Calculated properties

According to r2SCAN+D3(BJ), Pb substituting for In (next to 1 In and 3 Te) in In2Ga2STe3 (space group P3m1) (1 in 8) has a unit-cell parameter a of 4.099 Å, a c lattice constant of 17.10 Å, an average distance from the dopant site to its 4 nearest neighbors of 2.962 Å and a change in cell volume per atom of 0.778 %.